[r2SCAN] O1 Zn2 Zr3 (space group P4₁32), interstitial C (remark: with one O atom pushed out of its site): volume that one added C atom takes up = 14.9 Å³
[r2SCAN] Ir13 Mn4 Nd2 (space group R3m): energy of the cheapest swap of two unlike atoms = -0.06 eV
[r2SCAN+rVV10] Nb9 Rh1 Se20 (space group P1̄): net magnetic moment = 0.00 μB per atom
[r2SCAN] Hf8C5 (space group R-3m): bulk modulus = 178 GPa
[r2SCAN] B1 C4 N4 Tl1 (space group I4₁/a): formation energy = 0.21 eV per atom
[r2SCAN] Cd1 Mg1 Se2 (space group Pna2₁): density = 4.44 g/cm³, energy above competing phases = 2 meV/atom, cohesive energy = 3.08 eV/atom
[r2SCAN+rVV10] Ba1 K2 Nb2 O7 (space group I4/mmm): net magnetic moment = 0.00 μB per atom
[r2SCAN] Cu2 Th1 (space group P6/mmm): net magnetic moment = 0.00 μB per atom
[r2SCAN] Ge7 La4 (space group C222₁), (012) surface: surface energy = 0.71 J/m²
[r2SCAN+rVV10] Ca2(O2)F2 (space group P-3m1): holes' least distance to the next band, among the states near their edge = 0.00 eV, distance from the holes' edge to the other spin's = 0.00 eV, holes' distance to the next band at their edge = 0.10 eV
[r2SCANh] Hf7 O32 Os1 Zn16 (space group C2/m) (remark: the magnetic order is undecided): largest atomic moment = 1.04 μB, magnetisation = 0.03 T
[the study of adsorption in HSE06+D4 (starting from r2SCAN's structures)] Ge3 Ni2 Y3 (space group Cmcm), (010) surface: adsorption energy of O by HSE06+D4 = -1.44 eV
[r2SCAN] N1 Y3 Zn1 (space group Pm3̄m): volume = 21.6 Å³ per atom
[r2SCAN] C6 Hf1 Ta5 (space group C2/m), dilute Ho dopant: heat of solution of Ho on Hf's site = -1.25 eV, heat of solution of Ho on Hf's site at saturation = 0.19 eV, change of volume by one atom of Ho on Hf's site = 4.1 Å³
[r2SCAN] Gd7 Lu1 Nb8 O32 (space group C2): volume = 12.6 Å³ per atom
[r2SCAN+rVV10] Ge1 Pb4 Te5 (space group R3̄m), neutral Te vacancy: change of the net moment by a vacancy = 0.00 μB